{"formula": "SrSnS3", "sg": "Pnma", "case": "neutral Sn vacancy, 40-atom cell", "xc": "r2SCAN+D3(BJ)-ATM", "computed width of the largest electronic gap close to EF [eV]": 0.713, "computed occupied-unoccupied gap [eV]": 0.713}
{"formula": "BaGe5", "sg": "Imma", "case": "As substituting for Ge (site 1 of 3), 5% As", "xc": "vdW-DF-cx", "near-Fermi-level density of states (DOS, window half-width ≈ 0.4 eV) [states/eV per atom]": 0.296}
{"formula": "NaH6TeO6F", "sg": "R3, No. 146", "case": "neutral hydrogen self-interstitial (H_i), 30-site supercell", "xc": "PBE+D4", "remark": "doubtful", "net μ_spin per cell [μB]": 0.000, "maximum local spin moment [μB]": 0.000}
{"formula": "PbGeO4", "sg": "Cmmm", "case": "(010) surface, 6.9 Å film", "xc": "GGA-PBE", "computed minimum direct band gap [eV]": 0.423}
{"formula": "Al3PAs2", "sg": "I-4m2, No. 119", "case": "neutral missing aluminum atom (V_Al) (next to 4 As), 30-site supercell", "xc": "r²SCAN", "net μ_spin per cell [μB]": 2.995, "maximum local spin moment [μB]": 0.283}
{"formula": "MoSTe", "sg": "P3m1, No. 156", "case": "isolated sheet, 4 layers thick", "xc": "PBE+D3(BJ)", "remark": "doubtful", "WF [eV]": 5.10}
{"formula": "Ta2MoCo", "sg": "Fm-3m", "case": "(110) surface, 6.7 Å film", "xc": "DFT-LDA", "net magnetic moment μ [μB per atom]": 0.05}
{"formula": "rock salt indium monophosphide", "case": "(001)-oriented surface, d_slab = 16.4 Å", "xc": "r²SCAN", "WF [eV]": 4.72, "lab value": "InP (F-43m): work function 4.8 eV"}
{"formula": "hexagonal rhenium diboride", "sg": "P63/mmc, No. 194", "case": "(10-10)-oriented surface, d_slab = 10.1 Å", "xc": "r²SCAN", "remark": "doubtful: it includes the strain energy of another functional's geometry", "specific surface energy [J m⁻²]": 3.35}
{"formula": "θ-Al2Cu", "xc": "GGA-PBEsol", "remark": "doubtful: it includes the strain energy of another functional's geometry", "enthalpy of formation [eV atom⁻¹]": -0.17, "lab value": "formation enthalpy -9.75 kcal/mol (298 K)"}
{"formula": "KSc3VP4", "sg": "P-43m", "case": "neutral V vacancy, 36-atom cell, from the pure elements", "xc": "revPBE", "remark": "doubtful: it includes the strain energy of another functional's geometry", "formation energy [eV]": 0.80}
{"formula": "HfZrTi2O8", "sg": "I-4", "xc": "GGA-PBE", "maximum zone-centre vibrational frequency of the computational cell [cm^-1]": 751.5}
{"formula": "8H-zinc monosulfide", "sg": "P63mc, No. 186", "case": "selenium substitutional on sulfur (Se_S) (site 2 of 4), sublattice concentration 1/24", "xc": "MACE-MPA-0 (machine-learned potential)", "energy of substitution [eV]": 0.27}
{"formula": "rhombohedral Bi2Se3", "sg": "R-3m", "case": "P substituting for Se (3-fold site), 8.33% P", "xc": "PBE+D3(BJ)", "computed width of the largest electronic gap close to EF [eV]": 0.251, "computed occupied-unoccupied gap [eV]": 0.000, "lab value": "undoped Bi2Se3 (tetradymite, R-3m): band gap 0.27 eV (298 K)"}
{"formula": "Cu3AgO2", "sg": "R-3m, No. 166", "xc": "MACE-MPA-0 (machine-learned potential)", "Hill shear modulus [GPa]": 5.11, "E_Hill [GPa]": 14.98, "maximum zone-centre vibrational frequency of the computational cell [cm^-1]": 587.0, "polycrystalline Poisson's ratio ν (Hill average)": 0.465, "longitudinal sound velocity vl (polycrystalline) [km s⁻¹]": 3.534, "shear sound speed (polycrystalline) [km s⁻¹]": 0.901}
{"formula": "fluorite-type PtAl2", "sg": "Fm-3m", "case": "neutral Al-on-Pt antisite, 24-atom cell", "xc": "optB88-vdW", "near-Fermi-level density of states (DOS, window half-width ≈ 0.4 eV) [states/eV per atom]": 0.371}